First-principles data

At the HSE06@PBE level, KLaSn2O6 [P4/mmm] (-1.2% uniaxial strain parallel to [100]) shows a theoretical smallest direct gap of 3.833 eV.